Calculated properties

compound	symmetry	case	functional	remark	result
InGaPSb	P3m1, No. 156	biaxially strained by -1% in the (0001) plane	PBEsol+SOC	-	density of states within about 0.2 eV of the Fermi level 0.160 states/eV per atom; mean Fermi velocity 3.427 10⁵ m/s
Ge5Si	P3m1, No. 156	ε = +1.6% along [0001], all other strain components zero	r2SCAN0	doubtful: the run may have ended in a false, metastable or unconverged electronic or spin state	calculated smallest direct gap 1.856 eV
scandium nickel arsenide (ScNiAs)	F-43m, No. 216	-	r²SCAN	-	density 6.082 g/cm³; mean distance to the nearest neighbour 2.511 Å; lattice constant a 5.799 Å; mean distance from the Ni site to its 8 nearest neighbours 2.511 Å
Ga3Al3TeSe2S3	P31m, No. 157	-	MACE-MPA-0+D3(BJ) (machine-learned potential)	-	shear modulus (Hill average) 12.95 GPa; Young's modulus (Hill average) 32.19 GPa; highest zone-centre vibration of the computed cell 401.3 cm⁻¹; energy of mixing from GaAlTeS and GaAlSeS in the P3m1 structure -0.827 meV/atom; Poisson's ratio (Hill average) 0.243
V3Mn6Zn2Cd intermetallic	Cmmm, No. 65	-	GGA-PBEsol	doubtful	density of states within about 0.4 eV of the Fermi level 0.625 states/eV per atom; spin polarisation near the Fermi level -39.53 %; shear modulus (Hill average) 83.28 GPa; Young's modulus (Hill average) 212.2 GPa; highest zone-centre vibration of the computed cell 300.3 cm⁻¹; largest spin moment on one atom 1.975 μB
Ca2Zn3 intermetallic	Immm, No. 71	-	BLYP	doubtful: it includes the strain energy of another functional's geometry	formation energy -0.34 eV per atom
tungsten selenide (WSe3)	Im-3, No. 204	-	r²SCAN	-	density 7.804 g/cm³; mean distance to the nearest neighbour 2.482 Å; lattice constant a 8.947 Å; mean distance from the Se site to its 2 nearest neighbours 2.482 Å
Zn2STe	R3m, No. 160	+1.8% shear deformation between [0001] and [1-100]	Stillinger-Weber (force field)	-	energy relative to the unstrained cell 0.651 meV/atom; shear stress 0.484 GPa
LaLu2Ga2 intermetallic	I4/mmm, No. 139	-	GGA-PBEsol	without LO-TO splitting	highest zone-center phonon 225 cm⁻¹
sodium bismuth hafnium oxide (NaBiHf2O6)	Imm2, No. 44	uniaxially strained by +1% along [001]	HISS+SOC	-	lowest optical phonon at the zone centre (negative if imaginary) 53.57 cm⁻¹
RbH2I	Pmmn	-	GGA-PBEsol	-	hole mass (harmonic mean over directions) 1.302 m_e
HfTaNbAu intermetallic	I4/mmm, No. 139	-	LDA (VWN)	doubtful: it includes the strain energy of another functional's geometry	energy of mixing from Ta2NbAu and Hf2NbAu in the P4/mmm structure -8.885 meV/atom
NaRhCl6	R-3	-	HSE	-	lowest optical phonon at the zone centre (negative if imaginary) 70.48 cm⁻¹
TaPt intermetallic	Pmma, No. 51	-	r²SCAN	-	volume 16.2 Å³ per atom
Ti5Ru intermetallic	P4/mmm, No. 123	-	vdW-DF3-opt2	-	density of states within about 0.2 eV of the Fermi level 1.388 states/eV per atom
In3AlP2Sb2	Cmm2, No. 35	-	GW (G0W0 from HSE06)	-	calculated band gap 0.77 eV